Simulation summary

With r²SCAN, we obtain for an O atom (bonded to 2 In and 1 Ga; 2.15 Å from the defect) at interstitial H (charge -1; as a hydroxyl; nearest metals In at 2.5 Å, Ga at 2.5 Å, Ga at 2.6 Å, Zn at 2.6 Å and In at 3.1 Å) in reduced-density amorphous InGaZnO4 (ρ = 5.53 g cm⁻³) (remark: not checked against measurements; a learned potential made the glass; metals trap two of the electrons, and in HSE06 such forms are almost never as stable as charge +1; includes a lasting rearrangement of the glass; without the cell's charged background, about 0.2 eV higher per unit of positive charge; with the core hole its sign may differ) an initial-state O 1s binding-energy shift (relative to its element's mean in the defect-free film) of 0.12 eV and an initial-state O 1s binding-energy shift (relative to the same atom without the defect) of 0.20 eV. With PBE0-D3(BJ)//ωB97X-D3(BJ), we obtain for gaseous SnMe(OMe)2 (name: dimethoxo(methyl)tin) (remark: not checked against measurements) a vertical ionization energy of 7.85 eV, an adiabatic ionization energy of 7.01 eV, a vertical electron affinity of 1.64 eV, an adiabatic electron affinity of 2.32 eV and an anion vertical detachment energy of 2.77 eV.